Simulation summary

Compound, Symmetry, Functional, K0 [GPa]
orthorhombic Sn2Zr, "Fddd, No. 70", DFT-r2SCAN, 95
monoclinic SnSc2Th2SiC, "C2/m, No. 12", DFT-r2SCAN, 95